First-principles data

Formula	Space group	Method	Result
Sc3Ni7Si4	C2/m	r²SCAN	ε1 at 633 nm -1.6; absorptive part ε2 of the complex permittivity for 633 nm light 22
trigonal Ta2NbTe2S4	P3m1, no. 156	HSE06	magnitude of the largest Nb magnetic moment within atomic spheres 0.44 μ_B; magnitude of the largest Ta magnetic moment within atomic spheres 0.34 μ_B; magnitude of the largest Te magnetic moment within atomic spheres 0.12 μ_B
trigonal BaRhRuO6	P312, no. 149	r²SCAN	Vzz at the Ru nucleus 0.86 ×10²¹ V/m²; EFG asymmetry (Ru) 0.00; magnitude of the Ru quadrupole coupling constant 9.60 MHz; Ru NQR frequency ν_NQR (highest line) 2.88 MHz; Vzz at the O nucleus -5.39 ×10²¹ V/m²; EFG asymmetry (O) 0.70
orthorhombic KGdZnTe3	Cmcm, no. 63	r²SCAN+rVV10	electron band mass 2.20 m₀